Calculated properties

When the transition state of the gas-phase ligand exchange AlH(CH3)2 + Si(CH3)3(N(CH3)2) → Al(N(CH3)2)(CH3)2 + SiH(CH3)3 (singlet path) is calculated with ωB97X-D3(BJ), the Si-H distance (forming bond) is 1.63 Å and the Si-H Mayer bond order (forming bond) is 0.55.

When O_i point defect near the interface of a-HfO₂ on a-SiO₂ (in a-HfO₂, 1.3 Å from interface 1, nearest neighbours 3 Hf (q = +1) and 1 Hf + 1 Si (q = -2)) is calculated with HSE (remark: one site in one model; the defect moves or rebonds away from this site), the net spin moment (charge state +1) is 1 μB, the length of the O atom's shortest bond, to Hf (charge state +1) is 2.062 Å, the intrinsic atomic orbital (IAO) charge of the O atom (charge state +1) is -0.80 e and the largest Hirshfeld spin of one atom, on O (charge state +1) is 0.52 μB.

When the recoil ejection of H from the surface of β-phase Si₃N₄(0001) with Si–H at 6.0 per nm² and NH at 6.0 per nm² (hydrogen at a depth of 0.37 Å from the slab's highest atom, attached through 1 H–N bond, recoiling perpendicularly outward, 0 K, 1.50 nm² cell) is calculated with RPBE on r2SCAN geometries (remark: not checked against measurements), the frozen-atom removal energy (to take neutral H far away with every atom frozen) is 4.59 eV.

We ran PBEsol on HSE06 geometries on the magnesium–yttrium complex (Mg(Al)–Y(Al)) in wurtzite aluminum nitride (charge +1, spin 1, about C1 symmetry, nucleus: Al with 4 N at 1.86 to 1.94 Å, 4.69 Å from the atom with the most spin) and found that its quadrupole coupling eQVzz/h of ²⁷Al is 7.27 MHz and its net spin on the atom (in its Voronoi cell) is 0.004 electrons.

We ran BEEF-vdW on rev-vdW-DF2 geometries on an ordered monolayer of the alcohol C12H26O (R-OH → RO* + ½ H2, R = dodecyl) on bare Al(111) substrate (remark: this kind of calculation missed its lab check) and found that its packing density with the lowest energy per molecule (out of 3.63, 4.15 and 4.84) is 4.15 molecules/nm².

When Nb solute in zirconium carbide (Fm3̄m) (rich limits from the elemental reference phases or the onset of spontaneous vacancy formation, neglecting secondary compound phases) is calculated with PBEsol on r2SCAN geometries (remark: the same calculation in r2SCAN missed its lab check; this route is in doubt), the equilibrium activation energy of diffusion by Zr vacancies, from its most stable site (Zr-rich) is 12.18 eV and the equilibrium activation energy of diffusion by Zr vacancies, from its most stable site (C-rich) is 11.21 eV.

When an F atom (in F3W; bonded to W) of the adsorbed product of the step WF4* → WF3* + F* (earlier: WF6 dissociates at its bond to F, then the fragment gives F to the face) on bare W(110) (coverage 0.88 per nm²) is calculated with r2SCAN on r2SCAN+rVV10 geometries (remark: the product may have lower forms), the Bader charge of F (ground state) is -0.65 e, the Bader charge of F (with the core hole, counting its charge) is 0.01 e and the adsorbate's gain of Bader electrons with the core hole (which overstates the charge transfer) is 0.94.

We ran r²SCAN on tungsten at the gallium position (W(Ga)) in beta-gallium oxide (octahedrally coordinated Ga site, +2 charge state, 1 unpaired electron) and found that its displacement of W from the lattice site is 0.02 Å.

When an O atom (bonded to 2 In and 1 Ga; 3.11 Å from the defect) at interstitial H (charge -1; as H on metal; nearest metals Ga at 1.6 Å, Ga at 1.8 Å, Ga at 2.9 Å, Ga at 3.1 Å and In at 3.2 Å) in amorphous In-Ga oxide (In:Ga = 1:2) is calculated with r²SCAN (remark: not checked against measurements; a learned potential made the glass; usually not the lowest form at this charge; includes a lasting rearrangement of the glass; without the cell's charged background, about 0.2 eV higher per unit of positive charge; with the core hole its sign may differ), the initial-state O 1s binding-energy shift (relative to its element's mean in the defect-free film) is -0.52 eV and the initial-state O 1s binding-energy shift (relative to the same atom without the defect) is -0.01 eV.

When the third transition state in the aqueous oxidation of the Si-H bond of Si(SiH3)2(OH)-H (a cluster model of silicon) by H2O2 with HCl (3 further explicit waters, etchant at 1 mol/L, its parts already together, multistep oxidation; at this point: H-O forms, Si-H breaks, O-O breaks and 3 H transfers) is calculated with B3LYP-D4/C-PCM, the Si-H distance (bond to the leaving group) is 1.576 Å and the magnitude of the imaginary frequency is 532 cm-1.

When the reaction O-Fe(iPr-amd)* + NH3 → O-Fe(NH2)* + HiPr-amd (co-reactant's ligand exchange; following O-H* + Fe(iPr-amd)2 → O-Fe(iPr-amd)* + HiPr-amd; the grafted Fe is bonded to one O and one OH of the surface; iPr-amd = N,N'-diisopropylacetamidinato) on low-cristobalite SiO₂(101) with 4.9 single silanol groups per square nanometre (1.63 nm² slab cell) is calculated with r2SCAN+rVV10, the zero-point correction to the activation barrier (from the adsorbed state) is -0.13 eV, the zero-point correction to the transition-state energy (relative to the separated reactants) is -0.04 eV, the zero-point correction to the adsorption energy before reaction is 0.10 eV and the zero-point correction to the reaction energy (from the separated reactants to the separated products) is 0.06 eV.

When the gas-phase abstraction Si(CH3)3(N(CH3)2) + CF3 → Si(CH2)(CH3)2(N(CH3)2) + CHF3 is calculated with CCSD(T)//ωB97X-D3(BJ), the reaction enthalpy at 298 K is -25.7 kJ/mol.

When an I atom (bonded to Ti, and to Ru of the surface; one of 2 alike) of intact adsorbed TiI4 on adsorbate-free Ru(0001) (surface coverage 0.99 nm⁻²) is calculated with PBEsol ΔSCF on r2SCAN+rVV10 geometries (remark: not checked against measurements; partly dissociated, with a bond stretched by over 18%; at best metastable, as a reacted form is lower), the core-level I 3d5/2 binding-energy shift (relative to I bonded to Ti in gaseous titanium tetraiodide, after adding the adsorbate-free surface's work function) is -1.33 eV.

We ran a mean-field microkinetic model on r2SCAN+rVV10//rev-vdW-DF2 (worse than guessing on published processes) on three-step thermal ALD of Mo₅Si₃ with MoCl₅, Si₂Cl₆ and H₂ pulses, in that order, on Si-terminated Mo₅Si₃(110) (doses: 10 Pa for 2 s then 100 Pa for 10 s then 100 Pa for 10 s, with 5 s purges) (remark: this model missed its lab check; saturation is unsure, as dense layers rebuild the surface; no growth of Mo5Si3; that may be false, as this functional puts deposition too far uphill) and found that its net Mo growth per cycle (300 °C) is 0.00 atoms/nm², its net Si growth per cycle (300 °C) is -0.010 atoms/nm², its net Mo growth per cycle (400 °C) is 0.00 atoms/nm² and its net Si growth per cycle (400 °C) is 0.00 atoms/nm².

We ran r²SCAN on an H atom (neighbours Ga at 1.73 Å (which has 2 O), Zn at 1.78 Å (4 O), Zn at 2.24 Å (4 O); nearest O at 2.66 and 2.67 Å) at an O vacancy holding one H (charge 0; as H on metal; the missing O was bonded to 1 Ga and 2 Zn; nearest metals Zn at 1.6 Å, Zn at 1.8 Å, Ga at 2.2 Å, Zn at 3.3 Å and Ga at 3.3 Å) in amorphous InGaZnO4 of low density (5.53 g/cm³) (remark: a learned potential made the glass; this form is never the stable one in HSE06) and found that its net s spin on the atom (in its PAW sphere) is 0.027 electrons.

When the In knock-on in indium phosphide (F4̄3m) (one simulation of a primary knock-on atom with 4 bonds to phosphorus, 0 K cell of 144 atoms, launched with 11.9 eV roughly 3° off [111] and 3° from head-on toward a bonded neighbor, launch line passing 0.1 Å from the phosphorus atom 2.5 Å ahead) is calculated with PBEsol on r2SCAN geometries (remark: not checked against measurements), the energy stored in the relaxed damage is 6.54 eV.